Calculated properties

LAK on r2SCAN geometries run on amorphous In-Zn oxide (In:Zn = 5:1), O atom (bonded to 3 In and 1 Zn; 3.64 Å from the defect) at interstitial H (charge +1; as a hydroxyl; nearest metals Zn at 2.3 Å, In at 2.4 Å, In at 2.4 Å, In at 2.6 Å and In at 3.7 Å) (remark: such values missed their lab check; a learned potential made the glass) finished: ¹⁷O QCC (C_Q) = 2.49 MHz